Calculated properties

O2 adsorption on Si-terminated MnP-type RhSi(011), axes ordered b < a < c by detailed balance with unit sticking on RPBE//rev-vdW-DF2 (remark: the same calculation in rev-vdW-DF2 missed its lab check on binding energies) => log10(kd/s⁻¹) for desorption at 200 °C -0.8, log10(kd/s⁻¹) for desorption at 300 °C 2.2, log10(kd/s⁻¹) for desorption at 400 °C 4.2
MoI3 adsorbed on Si-terminated Mo5Si3(110) by detailed balance with unit sticking on rev-vdW-DF2 (remark: this method missed its lab check on binding energies) => log10(kd/s⁻¹) for desorption at 200 °C -42.6, log10(kd/s⁻¹) for desorption at 300 °C -31.8, log10(kd/s⁻¹) for desorption at 400 °C -24.3
TiCl3 adsorbed on Si-terminated C49-TiSi2(021) (axes a < c < b) by detailed balance with unit sticking on rev-vdW-DF2 (remark: this method missed its lab check on binding energies; the surface itself rearranges) => log10(kd/s⁻¹) for desorption at 200 °C -7.1, log10(kd/s⁻¹) for desorption at 300 °C -2.7, log10(kd/s⁻¹) for desorption at 400 °C 0.3
AlClF2* on Al/Rh-terminated RhAl(110) by detailed balance with unit sticking on rev-vdW-DF2 (remark: this method missed its lab check on binding energies; some starts fell apart, so it may be short-lived) => log10(kd/s⁻¹) for desorption at 200 °C -3.7, log10(kd/s⁻¹) for desorption at 300 °C -0.2, log10(kd/s⁻¹) for desorption at 400 °C 2.3